DFT results

Rb2Er2TeS6 [C2/m] / r2SCAN+rVV10 / electron effective mass along [010] 1.3 mₑ / conduction-band effective mass at 7° from the a axis 3.6 mₑ / effective mass of electrons at an angle of 7° to the normal of the ab plane 15 mₑ
RbSeS2 [P1] / r2SCAN+rVV10 / electron m* at 6° relative to [10−1] 0.40 mₑ / electron m* at 12° relative to [101] 2.2 mₑ / effective electron mass at 10° to the b* axis 2.2 mₑ
SnZnMgO₄ [Imma, No. 74] / r²SCAN / me*[001] 0.28 mₑ / electron effective mass me* along the a direction 0.29 mₑ / electron effective mass along [010] 0.29 mₑ
Rb4SnO4 [P-1] / r²SCAN / electron mass in a direction 5° away from the perpendicular to the b–c plane 0.42 mₑ / effective mass of electrons at an angle of 12° to the normal of the ab plane 0.43 mₑ / electron effective mass at 13° from the b axis 0.44 mₑ
CaCTeO₅ [Pbca, No. 61] / r²SCAN / electron effective mass me* along the a direction 1.1 mₑ / me*[001] 2.6 mₑ / electron effective mass along [010] 3.3 mₑ
Np₃Li₂KS₈ [R3m, No. 160] / r2SCAN+rVV10 / in-plane (ab) electron effective mass 2.7 mₑ / me*[001] 8.2 mₑ
NaRhC₂O₆ [R-3, No. 148] / r²SCAN / in-plane (ab) electron effective mass 5.0 mₑ / me*[001] 22 mₑ
CuY₄LiO₈ [Cmmm, No. 65] / r²SCAN / electron effective mass me* along the a direction 1.0 mₑ / me*[001] 1.0 mₑ